crystal, system, method, ⁶⁹Ga quadrupolar coupling constant C_Q [MHz], N↑ − N↓ in the atom's Voronoi cell [electrons]
wurtzite GaN, "Tc atom occupying a Ga lattice site, charge +1, spin 1/2, about Cs symmetry, nucleus: Ga with 4 N at 1.93 to 1.99 Å, 3.21 Å from the atom with the most spin, mean of 2 alike", r2SCAN on HSE06 geometries, 15.6, 0.011